Computed values

Compound; Symmetry; Theory; Remark; Highest zone-center phonon frequency [cm-1]
CdIn2Se2Te2; C2; SevenNet-l3i5 (machine-learned potential); without LO-TO splitting; 181